First-principles data

We ran r2SCAN on r2SCAN+rVV10 geometries on a surface Ru atom (bonded to O and 9 Ru, and to Cl of the adsorbate; 1.1 Å below the adsorbate-free surface's top heavy atom; one of 6 alike) beside reacted GaCl3 (split into ClGa (on Ru) and 2 × Cl (on Ru)) on 0.25 ML O(hcp)/Ru(0001)-(2×2) (surface coverage 0.99 nm⁻²) (remark: other products may be lower) and found that its Bader charge of Ru (ground state) is 0.35 e, its Bader charge of Ru (with the core hole, counting its charge) is 0.02 e and its range of the initial-state Ru 3d5/2 shifts over the like atoms (highest less lowest) is 0.05 eV.